Simulation summary

Q: What does RPBE give for the tetragonal intermetallic MnPt8 (301) surface (space group I4/mmm, tetragonal)?
A: The H adsorption energy (RPBE) is -0.37 eV, the S adsorption energy (RPBE) is -1.18 eV and the RPBE adsorption energy difference E_ads(H) − E_ads(S) is 0.81 eV.

Task: estimate the RPBE result for the tetragonal ordered CuGa0.5Al0.5Te2 (100) surface (space group I-4, tetragonal) (remark: relaxed again to a volume 8% larger than its try's).
Answer: H adsorption energy (RPBE) -0.20 eV

Task: estimate the RPBE result for the (201) facet of orthorhombic scandium titanium nitride (Sc3TiN4) (space group Cmmm, orthorhombic).
Answer: H adsorption energy (RPBE) 0.31 eV

Task: estimate the RPBE result for the cubic Ag3AsSe4 (100) surface (space group P-43m, cubic) (remark: relaxed again to a volume 8% larger than its try's).
Answer: H adsorption energy (RPBE) 0.02 eV, Cl adsorption energy (RPBE) 0.45 eV and RPBE adsorption energy difference E_ads(H) − E_ads(Cl) -0.43 eV

Task: estimate the RPBE result for the (10-11) facet of rhombohedral rhodium selenide (Rh3Se8) (space group R-3, rhombohedral).
Answer: H adsorption energy (RPBE) -0.25 eV, E_ads of CO (RPBE) -1.12 eV and ΔE(*H) − ΔE(*CO) (GGA-RPBE) 0.87 eV

Q: What does RPBE give for the rhombohedral intermetallic PdAu4 (0001) surface (space group R-3m, rhombohedral) (slab: large)?
A: The H adsorption energy (RPBE) is 0.32 eV, the S adsorption energy (RPBE) is 0.027 eV and the RPBE adsorption energy difference E_ads(H) − E_ads(S) is 0.29 eV.

Q: What does RPBE give for the hexagonal intermetallic Ti2NiAl3 (10-10) surface (space group P6_3/mmc, hexagonal)?
A: The H adsorption energy (RPBE) is -0.76 eV.

Q: What does RPBE give for monoclinic CuGe2As3 (space group Cc, monoclinic)?
A: The H adsorption energy (RPBE) is -0.42 eV, the E_ads of OH (RPBE) is -0.31 eV and the ΔE(*H) − ΔE(*OH) (GGA-RPBE) is -0.11 eV.

Q: What does RPBE give for the (110) surface of Pd3Te2 (space group Cmcm)?
A: The H adsorption energy (RPBE) is 0.02 eV, the E_ads of OOH (RPBE) is 4.557 eV and the ΔE(*H) − ΔE(*OOH) (GGA-RPBE) is -4.54 eV.

Task: estimate the RPBE result for the (0001) surface of Hf3Ti2Ge3 (space group P63/mcm).
Answer: H adsorption energy (RPBE) -1.33 eV, Cl adsorption energy (RPBE) -2.41 eV and RPBE adsorption energy difference E_ads(H) − E_ads(Cl) 1.08 eV

Task: estimate the RPBE result for the (100) surface of TmRh3B (space group Pm-3m).
Answer: H adsorption energy (RPBE) -0.54 eV, E_ads of CO (RPBE) -2.077 eV and ΔE(*H) − ΔE(*CO) (GGA-RPBE) 1.54 eV

Task: estimate the RPBE result for Ta2GaC MAX phase (space group P63/mmc) (remark: −0.10 eV on another face).
Answer: H adsorption energy (RPBE) -0.98 eV

Q: What does RPBE give for the orthorhombic ScSbS3 (001) surface (space group Pnma, orthorhombic)?
A: The H adsorption energy (RPBE) is 1.04 eV.

Task: estimate the RPBE result for the (0001) surface of RbIn (space group R-3m).
Answer: H adsorption energy (RPBE) 0.26 eV

Q: What does RPBE give for the (10-10) facet of hexagonal manganese cobalt germanide (MnCo5Ge3) (space group P6_3/mcm, hexagonal)?
A: The H adsorption energy (RPBE) is -0.44 eV, the E_ads of OH (RPBE) is 0.19 eV and the ΔE(*H) − ΔE(*OH) (GGA-RPBE) is -0.62 eV.

Q: What does RPBE give for the hexagonal intermetallic Zr6NiAl2 (11-20) surface (space group P-62m, hexagonal)?
A: The H adsorption energy (RPBE) is -1.099 eV.

Q: What does RPBE give for the (001) surface of BaRh5Sb3 (space group Cmcm)?
A: The H adsorption energy (RPBE) is -0.72 eV, the O adsorption energy (RPBE) is 0.12 eV and the RPBE adsorption energy difference E_ads(H) − E_ads(O) is -0.83 eV.

Q: What does RPBE give for the (10-10) facet of hexagonal zirconium ruthenium phosphide (Zr5Ru19P12) (space group P-62m, hexagonal)?
A: The H adsorption energy (RPBE) is -0.994 eV.

Task: estimate the RPBE result for the (10-11) facet of trigonal calcium magnesium antimonide (CaMg2Sb2) (space group P-3m1, trigonal).
Answer: H adsorption energy (RPBE) 1.25 eV

Task: estimate the RPBE result for the tetragonal intermetallic Pd13Zn3 (102) surface (space group I4/mmm, tetragonal).
Answer: H adsorption energy (RPBE) -0.37 eV

Q: What does RPBE give for the (0001) surface of hcp Mg (space group P63/mmc)?
A: The H adsorption energy (RPBE) is 0.01 eV, the S adsorption energy (RPBE) is -1.78 eV and the RPBE adsorption energy difference E_ads(H) − E_ads(S) is 1.79 eV.

Task: estimate the RPBE result for the orthorhombic Pd4GeSb (114) surface (space group Pnma, orthorhombic) (slab: large).
Answer: H adsorption energy (RPBE) -0.25 eV, S adsorption energy (RPBE) -0.515 eV and RPBE adsorption energy difference E_ads(H) − E_ads(S) 0.26 eV

Task: estimate the RPBE result for SmNi2Sn2 (space group P4/nmm) (remark: −0.64 eV and −0.40 eV on other faces).
Answer: H adsorption energy (RPBE) -0.73 eV

Q: What does RPBE give for the monoclinic InAsS (100) surface (space group P2_1/m, monoclinic)?
A: The H adsorption energy (RPBE) is 0.95 eV.

Q: What does RPBE give for the (102) surface of MgHgZn2S4 (space group I-42m)?
A: The H adsorption energy (RPBE) is 0.74 eV.

Task: estimate the RPBE result for the (40-1) surface of Sr4Nb5O15 (space group C2/m).
Answer: H adsorption energy (RPBE) -0.95 eV

Task: estimate the RPBE result for the (10-10) facet of hexagonal praseodymium nickel arsenide (Pr2Ni12As7) (space group P-6, hexagonal).
Answer: H adsorption energy (RPBE) -0.57 eV, E_ads of CH3 (RPBE) 0.60 eV and ΔE(*H) − ΔE(*CH3) (GGA-RPBE) -1.18 eV

Q: What does RPBE give for the orthorhombic intermetallic BaPt2Al (001) surface (space group Pmmn, orthorhombic)?
A: The H adsorption energy (RPBE) is -0.11 eV, the E_ads of CO (RPBE) is -0.94 eV and the ΔE(*H) − ΔE(*CO) (GGA-RPBE) is 0.83 eV.

Q: What does RPBE give for orthorhombic tungsten nickel boride (W3NiB3) (space group Cmcm, orthorhombic)?
A: The H adsorption energy (RPBE) is -0.76 eV, the E_ads of OH (RPBE) is -0.948 eV and the ΔE(*H) − ΔE(*OH) (GGA-RPBE) is 0.19 eV.

Q: What does RPBE give for orthorhombic intermetallic TaWMo (space group Fmm2, orthorhombic)?
A: The H adsorption energy (RPBE) is -0.80 eV, the N adsorption energy (RPBE) is -1.80 eV and the RPBE adsorption energy difference E_ads(H) − E_ads(N) is 0.993 eV.

Task: estimate the RPBE result for the Hf2AlC MAX phase (0001) surface.
Answer: H adsorption energy (RPBE) -1.323 eV

Q: What does RPBE give for the (001) surface of Ni2O(PO4) (space group I41/amd)?
A: The H adsorption energy (RPBE) is -1.38 eV.